First-principles data

At the SevenNet-l3i5+D3(BJ) (machine-learned potential) level, the (010) surface of Ga3AlAs2P2 (space group Cm) (3.9 Å film) shows a surface energy γ of 0.82 J m-2. At the WC level, a (101) slab of Zr₂Rh (space group I4/mcm) (d_slab = 4.2 Å) (remark: doubtful: it includes the strain energy of another functional's geometry) shows a surface energy γ of 1.99 J m-2.